Calculated properties

[r2SCAN+rVV10] hydroxylated α-cristobalite SiO2(101) (single silanols, 4.9 OH/nm²), I atom (in HHfI2O; bonded to Hf; one of 2 alike) of the adsorbed product of the step O-HfI3* + H2O → O-HfI2(OH)* + HI (earlier: HfI4 binds at O-H and loses I as HI), surface concentration Γ = 0.61 nm⁻² (remark: the product may have lower forms): bond length I-Hf = 2.72 Å, height above the adsorbate-free surface's top heavy atom = 3.2 Å